First-principles data

Compound & Functional & Remark & Binding energy of the free neutral atom to the sheet (positive if bound) [eV] \\
\hline
single nickel adatom on a free-standing 2H-WSe$_2$ monolayer compressed biaxially by 2% & rev-vdW-DF2 & not checked against measurements & 2.68 \\
interstitial H inside the layer in free-standing monolayer GaSe & rev-vdW-DF2 & its spin or shape changed in this method; not checked against measurements & 0.88 \\
H_ad on free-standing ML BiOCl & HSE06 & the same atoms are lower as another defect; not checked against measurements & 0.01 \\
K atom adsorbed on the surface of a freestanding 1T-HfSe$_2$ monolayer & HSE06 & depends on the cell's size; not checked against measurements & 2.36 \\